Crystal	Symmetry	Case	Theory	Remark	Magnetic moment per atom [μ_B/atom]
Mg4MnSTe4	I-4	-	AM05	-	0.50
monoclinic Br12OsTe2	#12	-	hybrid DFT (HSE06)	-	0.13
monoclinic Co6FePt7	#12	-	DFT (LDA)	-	1.13
tetragonal CrIr3La2P4	#115	-	hybrid DFT (HSE06)	-	0.33
Mn2FePd6	Fmmm	-	N12	not the ground state	1.35
orthorhombic potassium tetrafluoromanganate(II)	#69	on the lattice of Rb2MnF4	mBJ	-	0.00
rhombohedral Co2HfNiO6	#146	+2.4% biaxial strain in the (0001) plane, other dimensions held	DFT (r2SCAN)	-	0.20
cubic Mn2Sc	#227	on the lattice of ScOs2	vdW-DF-cx	-	0.35
hexagonal gadolinium trihydride	#194	+1% biaxial strain in the (0001) plane	PBEsol+SOC	-	1.74
tetragonal NiO2Rb3	#136	+1.5% uniaxial strain along [110]	DFT (PBEsol)	-	0.17
trigonal CrCsO6S	#149	-	LAK	-	0.11
rhombohedral NaSe2Tm	#166	-	DFT (LDA)	-	0.45
rhombohedral Gd3OZn	#166	-	DFT (PBEsol)	-	0.00
tetragonal KMnSb	#129	-	DFT (PBEsol)	-	0.00
trigonal F6PdRu	#147	-	DFT (PBEsol)	-	0.08
tetragonal AsCo2Ni9	#123	-1.6% biaxial strain in the (001) plane	DFT (r2SCAN)	-	0.75
monoclinic rhenium oxytetrafluoride	#15	-	HISS	-	0.17
FePt3Pd12	P4/mmm	-	DFT (r2SCAN)	-	0.55
Mg7MnO8	P4/mmm	+1% uniaxial strain along [110]	DFT (r2SCAN)	-	0.31
monoclinic FeO6RuSb2	#8	-	DFT (r2SCAN)	-	0.60
hexagonal IrSiV	#189	-	WC	-	0.39
tetragonal Bi2HoIO4	#123	-	hybrid DFT (HSE06)	-	0.50
BaMnP	P4/nmm	-	DFT (LDA)	-	0.39
tetragonal MnSnTe4Tl2	#121	-1% biaxial strain in the (001) plane	DFT (r2SCAN)	-	0.00